According to r2SCAN+D3(BJ), P substituting for O (site 1 of 2) in MgAl2TiO6 in R3, #146 (1 out of 24) has a net spin moment of the cell of 1 μB and a largest spin moment on one atom of 0.415 μB.

At the r2SCAN+D3(BJ)-ATM level, P substituting for S (site 2 of 5) in ordered SnPtS2.5Se1.5 in Pm, #6 (1 out of 10) shows a net spin moment of the cell of 1 μB and a largest spin moment on one atom of 0.332 μB.

At the r²SCAN level, Zr substituting for Hg in Cu2HgSnTe4 in I-42m, #121 (1 out of 4) (remark: doubtful) shows a net spin moment of the cell of 0.445 μB and a largest spin moment on one atom of 0.222 μB.

According to vdW-DF-C09, Co substituting for Hf in OII-hafnium dioxide (12.5% Co doping) has a net spin moment of the cell of 3.013 μB and a largest spin moment on one atom of 2.310 μB.

At the GGA-PBEsol level, Mn substituting for In in cubic indium(III) arsenide in F-43m, #216 (6.25% Mn doping) (remark: doubtful) shows a net spin moment of the cell of 3.996 μB.

According to r²SCAN, a neutral Mg vacancy defect in CaMgF4 in C2/c, #15 (supercell of 24 atoms) (remark: doubtful: the moment doesn't fit the electron count, so bands are partly filled on this k-mesh) has a net spin moment of the cell of 1.025 μB and a largest spin moment on one atom of 0.560 μB.

According to r2SCAN+rVV10, P substituting for O in spinel nickel orthogermanate (1 out of 32) has a net spin moment of the cell of 31 μB and a largest spin moment on one atom of 1.680 μB.

According to PBEsol+SOC, N substituting for O in Ba2TiSnO6 in Fm-3m (1 in 24) has a net spin moment of the cell of 0.999 μB, a largest spin moment on one atom of 0.469 μB and a largest orbital moment on one atom, in size of 0.024 μB.

At the GGA-PBEsol level, Y substituting for Ba in Ba2LaRuO6 in R-3, #148 (1 out of 6) (remark: not the ground state) shows a net spin moment of the cell of 8 μB and a largest spin moment on one atom of 1.526 μB.

According to BEEF-vdW, Sc substituting for Mo in scheelite-type SrMoO4 in I41/a (1 in 4) has a net spin moment of the cell of 3 μB and a largest spin moment on one atom of 0.553 μB.

According to WC, a neutral Ba vacancy defect in BaAgI3 in C2/m, #12 (supercell of 30 atoms) (remark: doubtful) has a net spin moment of the cell of 0.330 μB and a largest spin moment on one atom of 0.149 μB.

At the r2SCAN+D3(BJ) level, S substituting for F in SrCuF4 in I4/mcm (1 in 16) shows a net spin moment of the cell of 3 μB and a largest spin moment on one atom of 0.937 μB.

According to GGA-PBEsol, Sb substituting for Zr in K2Li2ZrTe4 in C2, #5 (1 out of 4) has a net spin moment of the cell of 0.998 μB and a largest spin moment on one atom of 0.106 μB.

According to r²SCAN, K substituting for Sr in LiSrBO3 in P21/c, #14 (1 out of 4) has a net spin moment of the cell of 1 μB and a largest spin moment on one atom of 0.130 μB.

At the r2SCAN+D4 level, a neutral Al vacancy (site 1 of 5) in Al5P4As in Cm (50-atom cell) (remark: doubtful: the run may have ended in a false, metastable or unconverged electronic or spin state) shows a net spin moment of the cell of 1 μB and a largest spin moment on one atom of 0.347 μB.

At the GGA-PBEsol level, F substituting for O in Mg2ZrO4 in I41/amd, #141 (1 out of 16) shows a net spin moment of the cell of 1 μB and a largest spin moment on one atom of 0.201 μB.